Calculated properties

We ran r²SCAN+rVV10 on Sr4SnSiO8 (space group #22) (remark: doubtful: it includes the strain energy of another functional's geometry) and found that its energy of mixing from Sr2SiO4 and Sr2SnO4 in the Fddd structure is 24.53 meV/atom.